Compound; Symmetry; Theory; Undoped thermopower S at 900 K with relaxation time inversely proportional to the DOS [uV/K]
ZrHfSeS5; Pm, #6; HSE06 with spin–orbit coupling; -497